DFT results

[Y(OH)4(H2O)2]- (solvent: water) (dist. oct., spin mult. 1) was studied in ωB97M-V/SMD//B3LYP-D4 with no outer waters, where its min. Y–O(hydroxo) Wiberg bond order (WBO) equals 0.51, its largest Y–hydroxide Wiberg bond order equals 0.70 and its Y–OH2 Wiberg bond index equals 0.20.